{"formula": "Al₄Sb₃Bi", "sg": "No. 25", "xc": "PBE+D3(BJ)", "remark": "doubtful", "effective mass of electrons [mₑ]": 0.15}
{"formula": "Al₂GaInO₆", "sg": "No. 146", "case": "neutral indium vacancy defect, 40-atom simulation cell", "xc": "revPBE", "total spin moment per cell [Bohr magnetons]": 3, "largest atomic spin magnetic moment [Bohr magnetons]": 0.462}
{"formula": "AuP₂I", "sg": "No. 51", "xc": "PET-OMAD-S (machine-learned potential)", "remark": "doubtful: it relaxed to a cell whose proportions differ from the given one's by over 8%", "max. Γ phonon freq. (computed cell) [cm^-1]": 508.3}
{"formula": "elemental rhodium", "sg": "No. 225", "case": "neutral interstitial rhodium, 27-site supercell, all Δμ = 0 relative to the elemental phases", "xc": "MACE-MPA-0 (machine-learned potential)", "defect formation energy [eV]": 7.6}
{"formula": "GeSiO4", "sg": "P-421m", "case": "Sn substituting for Ge, 1 in 4", "xc": "PBE+D3(BJ)", "remark": "doubtful: it includes the strain energy of another functional's geometry", "ΔE_sub [eV]": 0.7}
{"formula": "TiTaNbC3", "sg": "P3m1", "case": "Mo substituting for Ta, 1 in 4", "xc": "DFT-LDA", "ΔE_sub [eV]": 1.5}
{"formula": "wurtzite GaN", "sg": "P63mc", "case": "neutral N vacancy, 36-atom cell, Ga-rich", "xc": "SevenNet-l3i5+D3(BJ) (machine-learned potential)", "defect formation energy [eV]": 3.7}
{"formula": "GaScO₃", "sg": "No. 161", "case": "tin dopant on a scandium site, x_Sn = 25%", "xc": "GGA-PBEsol", "remark": "doubtful", "total spin moment per cell [Bohr magnetons]": 0.440, "largest atomic spin magnetic moment [Bohr magnetons]": 0.068}
{"formula": "Li3In", "sg": "I4/mmm", "case": "neutral Li vacancy (site 2 of 2), 32-atom cell, Li-rich", "xc": "GGA-PBE", "defect formation energy [eV]": 0.9}
{"formula": "strontium aluminum tantalate", "sg": "No. 12", "case": "lead dopant on an aluminum site, on 1 of 4 sublattice sites", "xc": "GGA-PBEsol", "calculated maximum gap around the Fermi energy [eV]": 1.924, "calculated E_LUMO − E_HOMO [eV]": 0.000}
{"formula": "BiSb3Se6", "case": "sheet", "xc": "r²SCAN", "ionization potential (IP) [eV]": 5.6}
{"formula": "Sn₂GeSe₆", "sg": "No. 12", "case": "2D sheet, 2L", "xc": "PBE+D3", "ionization potential (IP) [eV]": 5.8}
{"formula": "In₂ScYN₄", "sg": "No. 25", "xc": "GGA-PBEsol", "ΔHf [eV per atom]": -0.9}
{"formula": "pyrite copper disulphide", "case": "(001) facet, 5.7 Å thick film", "xc": "PET-OMat-S (machine-learned potential)", "surface energy [J/m2]": 0.1}
{"formula": "paralaurionite (HPbOCl)", "xc": "PBE0@PBE", "calculated electronic band gap [eV]": 4.5}
{"formula": "Hf₂MgCaP₄", "sg": "No. 123", "case": "neutral antisite calcium on the magnesium sublattice, 64-site supercell, all Δμ = 0 relative to the elemental phases", "xc": "r²SCAN", "defect formation energy [eV]": -1.2}
{"formula": "Ba4Zr3PbO12", "sg": "Im-3m", "xc": "SevenNet-0 (machine-learned potential)", "shear modulus (VRH average) [GPa]": 77.82, "isotropic Young's modulus in the Voigt–Reuss–Hill (VRH) scheme [GPa]": 196.2, "max. Γ phonon freq. (computed cell) [cm^-1]": 721.9, "energy relative to the composition-weighted average of BaZrO₃ and BaPbO₃ in their Pm3̄m forms [meV per atom]": 2.381, "Voigt-Reuss-Hill Poisson ratio ν_VRH": 0.260, "longitudinal sound velocity vl (polycrystalline) [km/s]": 6.081}
{"formula": "YScN2", "sg": "C2/m", "case": "(010) surface, 5.0 Å film", "xc": "GGA-PBEsol", "ionization potential (IP) [eV]": 3.1}
{"formula": "zirconium(IV) selenide", "case": "2D sheet", "xc": "HSE", "ionization potential (IP) [eV]": 6.0}
{"formula": "Pd5PtGe3", "sg": "Amm2", "xc": "GGA-PBE", "mean atomic volume [A^3/atom]": 16}
{"formula": "CdPbTe₂", "sg": "No. 166", "case": "(112̄0) facet, 4.4 Å thick film", "xc": "GGA-PBE", "ionization potential (IP) [eV]": 4.9}
{"formula": "B₂NP", "sg": "No. 160", "case": "(112̄0) facet, 5.8 Å thick film", "xc": "GGA-PBE", "ionization potential (IP) [eV]": 5.2}
{"formula": "ZnSnP2", "sg": "P-4m2", "case": "neutral Sn vacancy, 32-atom cell, from the pure elements", "xc": "SevenNet-l3i5 (machine-learned potential)", "defect formation energy [eV]": 3.3}
{"formula": "theta-aluminum(III) oxide", "case": "(100) facet, 5.7 Å thick film", "xc": "GGA-PBEsol", "surface energy [J/m2]": 0.7, "measured": "Al2O3 (phase not stated): mean surface energy = 0.905 J/m² (polycrystal)"}